{"formula": "monoclinic Pb3SnSeSTe2", "sg": "Cm", "xc": "DFT (r2SCAN)", "energy relative to the Pm order with 40% unlike pairs [meV/atom]": -2.144}